| Compound | System | Functional | Remark | net charge on Si from ground-state IAO population analysis [e] |
|---|---|---|---|---|
| 4H-SiC(11-20)/SiO$_{2}$ interface structure | Si atom (bonded to 3 C at 1.87 to 1.88 Å and 1 Si at 2.17 Å; bonded to the added Si; 1.9 Å into the 4H-SiC from the interface) at Si on C's site (charge 0; 3.7 Å into the 4H-SiC from the interface) in a stack | HSE06 | one small model of the interface | 0.80 |
| Hf0.5Zr0.5O2/SiO2 on Si(001) | Si atom (bonded to 3 O at 1.62 to 1.65 Å and 1 Si at 2.42 Å; 1.6 Å from the defect's centre; 2.6 Å into the amorphous SiO2 from the Si/SiO2 interface at the channel's lower face) at an O vacancy (charge 0; 2.3 Å into the amorphous SiO2 from the SiO2/Hf0.5Zr0.5O2 interface nearest the channel's lower face) in a stack | HSE06 | one small model of the interface; includes a wider rearrangement of the stack | 1.36 |
| a-Al$_{2}$O$_{3}$-coated a-SiO$_{2}$ | Si atom (bonded to 4 O at 1.58 to 1.65 Å; 3.1 Å from the defect's centre; 6.1 Å into the amorphous SiO2 from the other interface) at an O vacancy (charge +2; 4.8 Å into the amorphous SiO2 from the interface) in a stack | HSE06 | one small model of the interface; atoms move off their sites | 1.85 |